First-principles data

(101) surface of α-cristobalite SiO₂ with 4.9 Q³ silanols/nm², band of the bend of OH bonded to Si (mixed with the Si-O stretch of OH bonded to Si; motion of the slab's own bonds; 3 modes per cell) at the reacting site before the step O-H* + Si(nPr)(OMe)3 → O-Si(OMe)3* + C3H8, 1.6 nm² cell by r2SCAN+rVV10 (remark: such values missed their lab check in r2SCAN+rVV10) => intensity-weighted ⟨ν̃_harm⟩ 983 cm-1
hydroxylated monoclinic HfO2(-111), with 2.3 terminal OH and 2.3 bridging OH per nm², band of the Hf-O stretch of OH bonded to two Hf (the lower in wavenumber of 2 such; one mode per cell) at the reacting site before the step O-HfCl3* + H2O → O-HfCl2(OH)* + HCl (earlier: HfCl4 binds at O-H and loses Cl as HCl), 1.3 nm² cell by rev-vdW-DF2 (remark: such values missed their lab check in r2SCAN+rVV10; less sure, as it couples to atoms that were held) => band position (harmonic approximation) 420 cm-1
alpha-Al₂O₃, C_Al–Cl_O pair, charge +1, C1 symmetry, local vibrational mode: the 3rd highest of 3 by r²SCAN (remark: its lab check passed, but had no case like this; may lie within the host's longitudinal optical band) => harmonic wavenumber ν̃ 916 cm-1, ω_harm (¹²C → ¹³C at the defect's C) 906 cm-1
β-phase Si₃N₄ (0001) surface with areal densities of 6.0 NH₂/nm² and 6.0 NH/nm², band of the wag of NH2 bonded to Hf and Si (mixed with the Si-N stretch of NH bonded to Hf and Si; the higher in wavenumber of 2 such; 2 modes per cell) at the reacting site after the step N-H* + N-HfCl3* → (N)2HfCl2* + HCl (earlier: HfCl4 binds at N-H and loses Cl as HCl), 1.5 nm² cell by r2SCAN+rVV10 (remark: such values missed their lab check in r2SCAN+rVV10; the product may have lower forms) => intensity-weighted ⟨ν̃_harm⟩ 873 cm-1